Simulation summary

Within ωB97X-D3(BJ), gaseous BMe3(AsH3)⁺ (doublet, cation of: (arsine)trimethylboron) is found to have a shortest centre–ligand B–C bond distance of 1.568 Å, a largest B–C separation between centre and ligand of 2.073 Å, a d(B–As) of 2.107 Å, a minimum As-B-C angle of 98 °, a maximum bond angle θ(As-B-C) of 112 ° and a smallest carbon–boron–carbon angle of 102 °.
Within ωB97X-D3(BJ), gaseous B(allyl)Cl2⁻ (doublet, anion of: (allyl)dichloroborane) is found to have a shortest centre–ligand B–C bond distance of 1.639 Å, a largest B–C separation between centre and ligand of 2.086 Å, a shortest centre–ligand B–Cl bond distance of 1.897 Å, a largest B–Cl separation between centre and ligand of 1.904 Å, a bond angle ∠(Cl–B–Cl) of 109 ° and a smallest Cl-B-allyl angle of 115 degrees.